First-principles data

1. a shorted capacitor of polar (Pca21) ZrO2 (001) between W(110) electrodes, 8 cation planes thick, bcc W strained to fit the film, abrupt single-domain model, polarization counted from cubic fluorite, with 1/2 F added for each outermost cation at its top interface, polarized away from the top interface: TASK on r²SCAN+rVV10 geometries (remark: not checked against measurements) E_z in the film (+z along the out-of-plane polarization) 3.7 MV/cm
2. (0001)-oriented wurtzite Al0.67Sc0.33N between short-circuited titanium-terminated TiN(111) electrodes, 8 cation planes thick, ordered alloy with zigzag chains of the rarer cation, rock-salt TiN strained to fit the film, single domain, with Al in place of the metal of the electrode's first plane at its top interface, polarized away from the top interface: r²SCAN+rVV10 (remark: not checked against measurements; the electrode is strained by up to 5.6%; an interface reacted) E_z in the film (+z along the out-of-plane polarization) 6.5 MV/cm
3. (0001)-oriented wurtzite Zn0.67Mg0.33O between short-circuited silicon-terminated NiSi2(111) electrodes, 8 cation monolayers, zigzag cation ordering, C1 (fluorite) NiSi2 electrodes strained to the film's in-plane lattice, abrupt single-domain: PBEsol on r²SCAN+rVV10 geometries (remark: not checked against measurements; carriers spilled into the film in r2SCAN+rVV10, so barriers and fields reflect a pinned band edge, not the interface) E_z in the film (+z along the out-of-plane polarization) -0.1 MV/cm
4. a shorted capacitor of wurtzite Al0.67Sc0.33N (0001) between Pt(111) electrodes, 8 cation planes thick, ordered alloy with zigzag chains of the rarer cation, fcc Pt strained to fit the film, abrupt single-domain model, with Al in place of the metal of the electrode's first plane at its top interface, polarized away from the top interface: TASK on r²SCAN+rVV10 geometries (remark: not checked against measurements; an electrode reconstructed) E_z in the film (+z along the out-of-plane polarization) 0.3 MV/cm
5. a shorted capacitor of polar (Pca21) Hf0.5Zr0.5O2 (111) between Pt(111) electrodes, 6 cation planes thick, ordered alloy, fcc Pt strained to fit the film, abrupt single-domain model, polarization counted from cubic fluorite, with 1/2 O added and 1/2 H added for each outermost cation at its top interface, polarized away from the top interface: RPBE on r²SCAN+rVV10 geometries (remark: not checked against measurements; an electrode reconstructed) E_z in the film (+z along the out-of-plane polarization) -3.5 MV/cm
6. a shorted capacitor of wurtzite Al0.86Sc0.14N (0001) between N-ended TaN(111) electrodes, 8 cation planes thick, ordered alloy with zigzag chains of the rarer cation, rock-salt TaN strained to fit the film, abrupt single-domain model: LDA on r²SCAN+rVV10 geometries (remark: not checked against measurements; an electrode reconstructed) E_z in the film (+z along the out-of-plane polarization) -0.4 MV/cm
7. a shorted capacitor of polar (Pca21) Hf0.5Zr0.5O2 (001) between Nb-ended NbN(111) electrodes, 8 cation planes thick, ordered alloy, rock-salt NbN strained to fit the film, abrupt single-domain model, polarization counted from cubic fluorite: LDA on r²SCAN+rVV10 geometries (remark: not checked against measurements; an electrode reconstructed; a band edge may be pinned at the Fermi level) E_z in the film (+z along the out-of-plane polarization) -2.3 MV/cm
8. short-circuited metal-insulator-metal stack (metal: Pd(001), insulator: wurtzite AlN(0001)), ferroelectric: 8 cation layers, single domain, electrodes: FCC Pd strained to the ferroelectric, interfaces: abrupt: TASK on r²SCAN+rVV10 geometries (remark: not checked against measurements) E_z in the film (+z along the out-of-plane polarization) -3.1 MV/cm
9. short-circuited Rh(111)/HfO2(001)/Rh(111) capacitor with a polar Pca2_1 film, t_FE = 8 cation layers, Rh (fcc) strained to the FE, abrupt interfaces, single domain, P referenced to Fm-3m fluorite: r²SCAN+rVV10 (remark: not checked against measurements; the electrode is strained by up to 5.8%) E_z in the film (+z along the out-of-plane polarization) 4.0 MV/cm
10. (0001)-oriented wurtzite Al0.86B0.14N between short-circuited nitrogen-terminated TaN(111) electrodes, thickness: 8 cation planes, alloy ordering: zigzag chains of the minority cation, electrodes: B1 TaN strained to the film, domain state: single: TASK on r²SCAN+rVV10 geometries (remark: not checked against measurements; an electrode reconstructed; an interface reacted) E_z in the film (+z along the out-of-plane polarization) 5.3 MV/cm
11. a shorted capacitor of polar (Pca21) Hf0.5Zr0.5O2 (001) between Ta-ended TaN(111) electrodes, 8 cation planes thick, ordered alloy, rock-salt TaN strained to fit the film, abrupt single-domain model, polarization counted from cubic fluorite: PBEsol on r²SCAN+rVV10 geometries (remark: not checked against measurements; an electrode reconstructed) E_z in the film (+z along the out-of-plane polarization) 4.3 MV/cm
12. a shorted capacitor of polar (Pca21) ZrO2 (001) between LaO-ended LaNiO3(001) electrodes, 8 cation planes thick, cubic perovskite LaNiO3 strained to fit the film, abrupt single-domain model, polarization counted from cubic fluorite: self-consistent HSE06 on r²SCAN+rVV10 geometries (remark: not checked against measurements; the electrode is strained by up to 5.7%; an electrode reconstructed; a hybrid is unreliable in the metal) E_z in the film (+z along the out-of-plane polarization) -5.0 MV/cm
13. short-circuited RuO2(100)/Pca2_1-Hf0.5Zr0.5O2(001)/RuO2(100) heterostructure with each electrode terminated by its O plane, 8 cation planes thick, ordered alloy, rutile RuO2 strained to fit the film, abrupt single-domain model, polarization counted from cubic fluorite, with 1/2 N added for each outermost cation at its top interface, polarized away from the top interface: LDA on r²SCAN+rVV10 geometries (remark: not checked against measurements; sensitive to spin) E_z in the film (+z along the out-of-plane polarization) -6.9 MV/cm
14. short-circuited metal-insulator-metal stack (metal: Nb(111), insulator: wurtzite AlN(0001)), single-domain slab with 8 cation planes, bcc niobium strained to fit it, atomically abrupt interfaces: r²SCAN+rVV10 (remark: not checked against measurements; an electrode reconstructed) E_z in the film (+z along the out-of-plane polarization) 1.2 MV/cm
15. Ag(111)/Pca2_1-HfO2(111)/Ag(111) junction in short circuit, t_FE = 6 cation layers, Ag (fcc) strained to the FE, abrupt interfaces, single domain, P referenced to Fm-3m fluorite: r²SCAN+rVV10 (remark: not checked against measurements; the electrode is strained by up to 7.0%; an electrode reconstructed) E_z in the film (+z along the out-of-plane polarization) -4.0 MV/cm
16. metal-ferroelectric-metal stack of (001)-oriented Pca2_1 Hf0.5Zr0.5O2 and Si-terminated CoSi2(001) at zero bias, 8 cation planes thick, ordered alloy, fluorite-type CoSi2 strained to fit the film, abrupt single-domain model, polarization counted from cubic fluorite, with 1/2 O removed and 1/2 F added for each outermost cation at its top interface, polarized away from the top interface: LDA on r²SCAN+rVV10 geometries (remark: not checked against measurements; the electrode is strained by up to 5.1%) E_z in the film (+z along the out-of-plane polarization) 1.8 MV/cm
17. wurtzite Zn0.67Mg0.33O(0001) capacitor with Ru(0001) electrodes under short-circuit boundary conditions, 8 cation layers thick, ordered alloy with zigzag minority-cation chains, hcp Ru strained to match the film, single domain, abrupt interfaces: RPBE on r²SCAN+rVV10 geometries (remark: not checked against measurements; a band edge is near the Fermi level in r2SCAN+rVV10, so carriers may spill into the film) E_z in the film (+z along the out-of-plane polarization) 5.5 MV/cm
18. a shorted capacitor of polar (Pca21) Hf0.5Zr0.5O2 (001) between Mo(110) electrodes, 8 cation planes thick, ordered alloy, bcc Mo strained to fit the film, abrupt single-domain model, polarization counted from cubic fluorite, with Ti in place of the metal of the electrode's first plane at its top interface, polarized away from the top interface: LDA on r²SCAN+rVV10 geometries (remark: not checked against measurements) E_z in the film (+z along the out-of-plane polarization) 2.8 MV/cm
19. short-circuited TiN(111)/Pca2_1-Hf0.5Zr0.5O2(001)/TiN(111) heterostructure with each electrode terminated by its Ti plane, monodomain ordered-alloy film 8 cation layers thick, rock-salt TiN strained into registry with it, atomically sharp interfaces, cubic fluorite taken as zero polarization, N added to the top interface at 1/2 per outermost cation, P_down state (away from the top electrode): LDA on r²SCAN+rVV10 geometries (remark: not checked against measurements; the film became distorted at an interface) E_z in the film (+z along the out-of-plane polarization) -4.3 MV/cm
20. short-circuited metal/insulator/metal stack of monoclinic P21/c Hf0.5Zr0.5O2(001) with O-terminated IrO2(100) contacts on both sides, 8 cation planes thick, ordered alloy, clamped to the polar phase's lattice, twofold axis a along the polar phase's long axis, rutile IrO2 strained to fit the film, abrupt single-domain model: LDA on r²SCAN+rVV10 geometries (remark: not checked against measurements) electric field across the film thickness (magnitude) 1.3 MV/cm
21. short-circuited HfN(111)/Pca2_1-HfO2(001)/HfN(111) heterostructure with each electrode terminated by its Hf plane, d = 8 cation planes, B1-phase HfN strained to be commensurate with the film, one domain, abrupt junctions, P referred to the cubic fluorite parent phase: PBEsol on r²SCAN+rVV10 geometries (remark: not checked against measurements; the electrode is strained by up to 5.8%) E_z in the film (+z along the out-of-plane polarization) 4.1 MV/cm
22. a shorted capacitor of polar (Pca21) Hf0.5Zr0.5O2 (001) between RuAl(110) electrodes, 8 cation planes thick, ordered alloy, CsCl-type RuAl strained to fit the film, abrupt single-domain model, polarization counted from cubic fluorite, with 1 O removed for each outermost cation at its top interface, polarized away from the top interface: LDA on r²SCAN+rVV10 geometries (remark: not checked against measurements) E_z in the film (+z along the out-of-plane polarization) 1.6 MV/cm
23. a shorted capacitor of polar (Pca21) Hf0.5Zr0.5O2 (001) between W(110) electrodes, 8 cation planes thick, ordered alloy, bcc W strained to fit the film, abrupt single-domain model, polarization counted from cubic fluorite, with Ti in place of the metal of the electrode's first plane at its top interface, polarized away from the top interface: PBEsol on r²SCAN+rVV10 geometries (remark: not checked against measurements) E_z in the film (+z along the out-of-plane polarization) 4.7 MV/cm
24. short-circuited V(110)/Hf0.5Zr0.5O2(001)/V(110) capacitor with a polar Pca2_1 film, 8 cation layers thick, ordered alloy, bcc V strained to match the film, abrupt interfaces, single domain, polarization referenced to cubic fluorite: RPBE on r²SCAN+rVV10 geometries (remark: not checked against measurements) E_z in the film (+z along the out-of-plane polarization) -2.2 MV/cm
25. metal-ferroelectric-metal stack of (001)-oriented P4mm PbZr0.5Ti0.5O3 and Au(001) electrodes at zero bias, 17 metal-cation planes, (Zr,Ti)O2-ended, ordered alloy, fcc Au coherently strained to the film, abrupt and single-domain: RPBE on r²SCAN+rVV10 geometries (remark: not checked against measurements; sensitive to the k-mesh) E_z in the film (+z along the out-of-plane polarization) -3.4 MV/cm
26. a shorted capacitor of tetragonal (P42/nmc) ZrO2 (100) between Ni(001) electrodes, 8 cation planes thick, clamped to the polar phase's lattice, pseudocubic indices, fourfold axis in the plane along the polar phase's long axis, fcc Ni strained to fit the film, abrupt single-domain model: RPBE on r²SCAN+rVV10 geometries (remark: not checked against measurements) electric field across the film thickness (magnitude) 0.0 MV/cm
27. a shorted capacitor of tetragonal (P4mm) PbZr0.5Ti0.5O3 (001) between Pd(001) electrodes, 16 cation planes thick, ending in (Zr,Ti)O2 below and PbO above, ordered alloy, fcc Pd strained to fit the film, single domain, polarized toward the top interface: LDA on r²SCAN+rVV10 geometries (remark: not checked against measurements; sensitive to the k-mesh; sensitive to spin) E_z in the film (+z along the out-of-plane polarization) 0.8 MV/cm
28. metal-ferroelectric-metal stack of (001)-oriented P4mm PbTiO3 and Pt(001) electrodes at zero bias, N = 17 cation planes, TiO2-terminated, fcc Pt with the film's in-plane lattice constant, sharp-interface single-domain model, Al on all terminal cation sites of the top interface, P oriented from the bottom interface toward the top: PBEsol on r²SCAN+rVV10 geometries (remark: not checked against measurements; carriers spilled into the film in r2SCAN+rVV10, so barriers and fields reflect a pinned band edge, not the interface) E_z in the film (+z along the out-of-plane polarization) -2.3 MV/cm
29. short-circuited Ta(110)/HfO2(001)/Ta(110) capacitor with a polar Pca2_1 film, 8-cation-layer film, bcc-Ta strained to the film lattice, abrupt monodomain model, polarization referenced to the cubic fluorite phase: r²SCAN+rVV10 (remark: not checked against measurements) E_z in the film (+z along the out-of-plane polarization) 4.0 MV/cm
30. short-circuited Mo(110)/ZrO2(001)/Mo(110) capacitor with a polar Pca2_1 film, 8 cation planes thick, bcc Mo strained to fit the film, abrupt single-domain model, polarization counted from cubic fluorite, with 1/2 N added for each outermost cation at its top interface, polarized toward the top interface: r²SCAN+rVV10 (remark: not checked against measurements) E_z in the film (+z along the out-of-plane polarization) -3.0 MV/cm
31. metal-ferroelectric-metal stack of (001)-oriented P4mm PbZr0.5Ti0.5O3 and Ir(001) electrodes at zero bias, 16 cation planes thick, ending in (Zr,Ti)O2 below and PbO above, ordered alloy, fcc Ir strained to fit the film, abrupt single-domain model, polarized away from the top interface: r²SCAN+rVV10 (remark: not checked against measurements; a band edge is near the Fermi level in r2SCAN+rVV10, so carriers may spill into the film) E_z in the film (+z along the out-of-plane polarization) -3.9 MV/cm
32. short-circuited VN(111)/Pca2_1-ZrO2(001)/VN(111) heterostructure with each electrode terminated by its V plane, d = 8 cation planes, B1-phase VN strained to be commensurate with the film, one domain, abrupt junctions, P referred to the cubic fluorite parent phase: PBEsol on r²SCAN+rVV10 geometries (remark: not checked against measurements; the electrode is strained by up to 5.0%) E_z in the film (+z along the out-of-plane polarization) 2.1 MV/cm